Computed values

compound	case	theory	remark	vertical ionization energy [eV]	adiabatic IP [eV]	E(neutral) − E(anion) with both at the neutral equilibrium geometry [eV]	adiabatic electron affinity Eea [eV]	anion vertical detachment energy [eV]
gaseous PbO	name: lead monoxide	B2GP-PLYP-D3(BJ)//ωB97X-D3(BJ)	not checked against measurements	9.74	9.38	0.58	0.71	0.68